First-principles data

With DFT-PBEsol, we obtain for Bi substituting for Si in Cu2MnSiSe4 (Pmn21) (1 in 4) a substitution energy of 1.2 eV.
With DFT-r2SCAN, we obtain for La4SeS3 (Pm-3m) a computed band gap of 0.0 eV.
Calculations on the (11-20) surface of Pt2CuZn (R-3m) (4.1 Å film) with DFT-r2SCAN yield a surface energy of 1.9 J/m².
Calculations on the LaRh2SbAs(100) surface (P4/nmm) (t_film = 8.8 Å) with r²SCAN+rVV10 yield a density of states within about 0.2 eV of the Fermi level of 0.534 states/eV per atom.